We ran r2SCAN+rVV10 on BCl3 adsorbed on bare α-quartz SiO2(0001), closed by siloxane bridges (coverage 0.70 per nm², intact) and found that its minimum nonbonded B(ads)···O(surf) distance is 3.00 Å and its largest change in B-Cl bond length on adsorption is 0.004 Å.